DFT results

| Compound | Case | Theory | Remark | Dissociation energy at 0 K [eV] |
|---|---|---|---|---|
| the gas-phase dissociation Al(NEtMe)2⁺ → Al(NEtMe) + NEtMe⁺ (rearranged) | - | ωB97M-V//ωB97X-D3(BJ) | not checked against measurements | 1.49 |
| gas-phase dissociation SiF3(dmae)⁺ (rearranged) → SiF3 + dmae⁺ (rearranged) | dmae: 2-dimethylaminoethoxo | ωB97M-V//ωB97X-D3(BJ) | not checked against measurements | 2.42 |
| the gas-phase dissociation pyrrolidine⁺ → NC4H8 + H⁺ | - | ωB97M-V//ωB97X-D3(BJ) | not checked against measurements | 9.42 |
| the gas-phase dissociation GeH3(OH)⁻ → GeH3 + OH⁻ | - | ωB97M-V//ωB97X-D3(BJ) | not checked against measurements; the ion is at best metastable | 1.77 |
| the gas-phase dissociation Hf(NMe2)4⁻ → Hf(NMe2)3 + NMe2⁻ | - | ωB97M-V//ωB97X-D3(BJ) | not checked against measurements; the ion is at best metastable | 2.97 |
| loss of CO from gas-phase MnBr(CO)⁺ to form MnBr⁺ | - | ωB97M-V//ωB97X-D3(BJ) | not checked against measurements | 1.17 |
| gas-phase dissociation LiCp⁺ → Li + Cp⁺ | - | ωB97M-V//ωB97X-D3(BJ) | not checked against measurements | 4.42 |
| the gas-phase dissociation Hf(O)H⁻ → HfH + O⁻ | - | ωB97M-V//ωB97X-D3(BJ) | not checked against measurements | 7.63 |
| gas-phase dissociation GeCl3(NEtMe)⁺ → GeCl2(NEtMe) + Cl⁺ | - | ωB97M-V//ωB97X-D3(BJ) | not checked against measurements; the ion is at best metastable | 8.43 |
| gas-phase dissociation CHF2OCH3⁻ (in loosely held pieces) → CH3OCHF⁻ (rearranged) + F | parent molecule: difluoromethyl methyl ether | ωB97M-V//ωB97X-D3(BJ) | not checked against measurements; the ion is at best metastable | 2.29 |
| gas-phase dissociation tfac⁻ → CH3C(O)CHCCF3 + O⁻ | parent molecule: the neutral radical of the trifluoroacetylacetonato ligand | ωB97M-V//ωB97X-D3(BJ) | not checked against measurements | 7.48 |
| gas-phase dissociation BCl(OiPr)⁻ (in loosely held pieces) → BCl + OiPr⁻ | - | ωB97M-V//ωB97X-D3(BJ) | not checked against measurements | 3.69 |
| CI⁻ → I⁻ + C (gas phase) | - | ωB97M-V//ωB97X-D3(BJ) | not checked against measurements | 1.39 |
| splitting of the free ScI⁺ molecular ion into a singly charged scandium cation and a neutral iodine atom | - | ωB97M-V//ωB97X-D3(BJ) | not checked against measurements; includes a large, rough spin-orbit shift | 3.01 |
| gas-phase dissociation Ga(CH2Ph)Cl2⁻ → GaCl2 + CH2Ph⁻ | - | ωB97M-V//ωB97X-D3(BJ) | not checked against measurements | 3.19 |
| gas-phase dissociation cyclohexene⁺ → C6H9 (SMILES [CH]1C=CCCC1) + H⁺ | - | ωB97M-V//ωB97X-D3(BJ) | not checked against measurements | 8.35 |
| the gas-phase dissociation Rh(C5Me5)(C2H4)⁺ → Rh(C5Me5)⁺ + C2H4 | - | ωB97M-V//ωB97X-D3(BJ) | not checked against measurements | 1.58 |
| gas-phase dissociation [(InI3)2]⁺ (rearranged) → InI3⁺ + InI3 | - | ωB97M-V//ωB97X-D3(BJ) | not checked against measurements | 1.80 |
| GaF2Br⁻(g) → GaFBr⁻(g) + F(g) | - | ωB97M-V//ωB97X-D3(BJ) | not checked against measurements | 3.90 |
| gas-phase dissociation MgEtCl⁻ → MgCl⁻ + C2H5 | - | ωB97M-V//ωB97X-D3(BJ) | not checked against measurements | 1.30 |
| the gas-phase dissociation Sn(SiH3)4⁻ → Sn(SiH3)3⁻ + SiH3 | - | ωB97M-V//ωB97X-D3(BJ) | not checked against measurements | 0.69 |
| the gas-phase dissociation SiH2(NSi2H6)⁺ → SiH(NSi2H6) + H⁺ | - | ωB97M-V//ωB97X-D3(BJ) | not checked against measurements | 9.14 |
| gas-phase dissociation V(iPr)Cl3⁺ (rearranged) → V(iPr)Cl2⁺ + Cl | - | ωB97M-V//ωB97X-D3(BJ) | not checked against measurements | 3.28 |
| gas-phase dissociation HfMe(NMe2)2⁺ → HfMe(NMe2) + NMe2⁺ | - | ωB97M-V//ωB97X-D3(BJ) | not checked against measurements; the spin-orbit correction may lower a closed shell slightly too much; a ground state's spin is unsure; the ion is taken intact, though it has a lower isomer | 7.05 |
| dissociation of BH⁻ into B⁻ and H in the gas phase | - | ωB97M-V//ωB97X-D3(BJ) | not checked against measurements; more diffuse functions might bind the anion more | 3.36 |
| dissociation of WO⁻ into W⁻ and O in the gas phase | - | ωB97M-V//ωB97X-D3(BJ) | not checked against measurements; includes a large, rough spin-orbit shift | 7.24 |
| gas-phase dissociation Ru(PhEt)(C4H6)⁻ → Ru(PhEt)⁻ + 1,3-C4H6 | PhEt: ethylbenzene, ligand: butadiene | ωB97M-V//ωB97X-D3(BJ) | not checked against measurements; the ion is at best metastable | 2.53 |
| WF5(NH2)⁻(g) → WF5⁻(g) + NH2(g) | - | ωB97M-V//ωB97X-D3(BJ) | not checked against measurements | 3.66 |
| Ti(O)H2⁻(g) → TiH2⁻(g) + O(g) | - | ωB97M-V//ωB97X-D3(BJ) | not checked against measurements; unsure, as CCSD(T) disagrees; a ground state's spin is unsure | 7.97 |
| gas-phase dissociation MnMe(CO)⁺ → Mn(CO)⁺ + CH3 | - | ωB97M-V//ωB97X-D3(BJ) | not checked against measurements | 2.56 |
| gas-phase dissociation Mo(O)Et⁻ → MoO⁻ + C2H5 | - | ωB97M-V//ωB97X-D3(BJ) | not checked against measurements; a ground state's spin is unsure | 2.54 |
| the gas-phase dissociation MoPhCl5⁺ (rearranged) → MoCl5 + Ph⁺ | - | ωB97M-V//ωB97X-D3(BJ) | not checked against measurements | 2.46 |